Task: estimate the DFT (r2SCAN) result for the half-Heusler BiCoZr(100) surface (spin polarisation off).
Answer: surface energy 1.71 J/m²

Task: estimate the DFT (r2SCAN) result for the orthorhombic SnNiMn(130) surface (Cmcm).
Answer: surface energy 1.22 J/m²

Task: estimate the r2SCAN+rVV10 result for the monoclinic OsPr6Cs4I13(110) surface (C2/m).
Answer: surface energy 0.16 J/m²

Task: estimate the r2SCAN+rVV10 result for the (152) surface of Ga2Al3Sb5 (Imm2).
Answer: surface energy 0.74 J/m²

Task: estimate the r2SCAN+rVV10 result for the cubic BiAc3O(110) surface (Pm-3m) (remark: perhaps lowered by a distortion).
Answer: surface energy 0.63 J/m²

Task: estimate the r2SCAN+rVV10 result for the monoclinic GaYCaGeO6(100) surface (Pm).
Answer: surface energy 1.71 J/m²

Q: What does r2SCAN+rVV10 give for the (110) surface of Li3In3SiTe4Se4 (P2)?
A: The surface energy is 0.45 J/m².

Task: estimate the DFT (r2SCAN) result for the (100) surface of Lu2Mo3O12 (Pbcn).
Answer: surface energy 0.40 J/m²

Task: estimate the r2SCAN+rVV10 result for the (0001) surface of Sc2HgB3 (P-3m1).
Answer: surface energy 0.99 J/m²

Q: What does DFT (r2SCAN) give for the (310) surface of YHf2Re6 (Cmcm)?
A: The surface energy is 2.73 J/m².

Q: What does DFT (r2SCAN) give for the monoclinic ReTaO6(010) surface (Pc)?
A: The surface energy is 0.49 J/m².

Task: estimate the DFT (r2SCAN) result for the rhombohedral AlTc7Nb6(14-50) surface (R-3).
Answer: surface energy 2.83 J/m²